P6/mmm ThNi2(10-11) on Fm-3m MgS(100)
functional: r²SCAN+rVV10 with HSE06 band edges
remark: this method failed a lab check: a barrier's change between two metals on one substrate
Schottky barrier height for electrons: 1.05 eV
Schottky barrier height for holes: 2.78 eV

perovskite KMgH3(110)/pyrochlore La2Zr2O7(110) interface
functional: r²SCAN+rVV10
work of separation W_sep: 0.724 J/m^2
shortest interatomic distance across the interface: 2.14 angstrom
interface dipole potential: 0.907 eV

hexagonal NbN(10-11)/413 MAX phase AlTi4N3(0001) interface
functional: r²SCAN+rVV10
work of separation W_sep: 3.96 J/m^2
shortest interatomic distance across the interface: 2.56 angstrom
interfacial contact potential: -1.38 eV

trigonal La2O2S(01-11)/cubic GaP(110) heterojunction
functional: r²SCAN+rVV10 with HSE06 band edges
valence band offset (La2O2S relative to GaP): -0.891 eV
conduction band offset (La2O2S relative to GaP): 0.979 eV

Fm-3m Ba2MgWO6(111) on P63/mmc WSe2(0001)
functional: r²SCAN+rVV10
work of separation W_sep: 0.447 J/m^2
shortest interatomic distance across the interface: 3.03 angstrom
interface dipole potential: -0.295 eV

CdTe/Cd0.8125Mg0.1875Te heterojunction, strained to CdTe (001)
functional: HSE06 + spin-orbit coupling
conduction band offset (Cd0.8125Mg0.1875Te relative to CdTe): 0.170 eV
valence band offset (CdTe relative to Cd0.8125Mg0.1875Te): 0.119 eV
calculated band gap of CdTe: 1.27 eV
calculated band gap of Cd0.8125Mg0.1875Te: 1.55 eV

bcc Mo(110)/cubic TiN(100) interface
functional: r²SCAN+rVV10
work of separation W_sep: 2.62 J/m^2
shortest interatomic distance across the interface: 2.17 angstrom
interfacial contact potential: 1.93 eV

monolayer InSe on Ni(100)
functional: r²SCAN+rVV10 with HSE06 band edges
remark: the sheet didn't stay whole; this method failed a lab check: a barrier's change between two contacts, against spectra
Schottky barrier height for electrons: 0.506 eV
Schottky barrier height for holes: 1.91 eV

HfSi on top of InGaAs2(001)
functional: r²SCAN with HSE06 band edges
remark: this method failed a lab check: a barrier's change between two contacts on one III–V crystal; this method failed a lab check: a barrier's change between two nitrides or other such compounds on Si or Ge
Schottky barrier height for electrons: -0.0636 eV
Schottky barrier height for holes: 0.583 eV

bcc W(110)/β-YSF(0001)
functional: r²SCAN+rVV10 with HSE06 band edges
remark: this method failed a lab check: a barrier's change between two metals on one substrate
Schottky barrier height for electrons: 0.888 eV
Schottky barrier height for holes: 2.64 eV

sulvanite-type Cu3TaTe4(110)/hexagonal MoSe2(0001) interface
functional: r²SCAN+rVV10
work of separation W_sep: 0.288 J/m^2
shortest interatomic distance across the interface: 2.41 angstrom
interface dipole potential: 0.260 eV

ZrS2/PbI2 heterobilayer
functional: r²SCAN+rVV10
interlayer adhesion energy: 10.5 meV Å⁻²
interlayer spacing: 3.52 angstrom
interface dipole energy: 0.0870 eV

R-3m Ba3As2O8(01-15) on Fm-3m BaO(100), fit 2
functional: r²SCAN+rVV10
work of separation W_sep: 0.566 J/m^2
shortest interatomic distance across the interface: 2.49 angstrom
interface dipole potential: 0.818 eV

Cu(111) on LaOBr(001) (matlockite structure)
functional: r²SCAN+rVV10 with HSE06 band edges
Schottky barrier height for electrons: 1.46 eV

orthorhombic TiSi(210)/cubic V3Sn(100) interface
functional: r²SCAN+rVV10
work of separation W_sep: 3.60 J/m^2
shortest interatomic distance across the interface: 2.32 angstrom
interfacial contact potential: 0.825 eV

fcc Pt(100)/hexagonal BeO(10-10), fit 4
functional: r²SCAN+rVV10 with HSE06 band edges
remark: this method failed a lab check: a barrier's change between two metals on one substrate
Schottky barrier height for electrons: 5.73 eV
Schottky barrier height for holes: 3.86 eV

anti-Ruddlesden-Popper Ca4P2O(001)/cubic KCl(100) heterojunction
functional: r²SCAN+rVV10 with HSE06 band edges
valence band offset (Ca4P2O relative to KCl): 4.28 eV
conduction band offset (Ca4P2O relative to KCl): -0.278 eV

Pb on Si(110)
functional: r²SCAN with HSE06 band edges
Schottky barrier height for electrons: 0.713 eV
Schottky barrier height for holes: 0.406 eV
measured: Pb on Si: Schottky barrier for electrons = 0.72 eV (single crystal, (111) face, clean cleaved surface, C-V), Schottky barrier for holes = 0.55 eV (300 K)

NbSi on amorphous Al2O3
functional: r²SCAN with HSE06 band edges
remark: a learned potential made the glass; doubtful
Schottky barrier height for holes: 4.26 eV

Al0.1875Ga0.8125N/In0.25Al0.6875Ga0.0625N heterojunction, strained to Al0.1875Ga0.8125N (10−10)
functional: HSE06 + spin-orbit coupling
remark: this method failed a lab check: barrier for holes
valence band offset (Al0.1875Ga0.8125N relative to In0.25Al0.6875Ga0.0625N): 0.198 eV

cubic FeS2(100)/tetragonal SrO2(001) interface
functional: r²SCAN+rVV10
work of separation W_sep: 0.388 J/m^2
shortest interatomic distance across the interface: 2.78 angstrom
interface dipole potential: 0.127 eV

interface between Ba and a-HfSiO4
functional: r²SCAN with HSE06 band edges
remark: a learned potential made the glass; doubtful
Schottky barrier height for holes: 5.13 eV

F-43m BN(110) on Fm-3m GeTe(110)
functional: r²SCAN+rVV10 with HSE06 band edges
valence band offset (BN relative to GeTe): -3.44 eV
conduction band offset (BN relative to GeTe): 2.07 eV

hexagonal CuAlO2(10-10)/cubic SrTiO3(100) interface
functional: r²SCAN+rVV10
work of separation W_sep: 0.909 J/m^2
shortest interatomic distance across the interface: 1.95 angstrom
interface dipole potential: 0.670 eV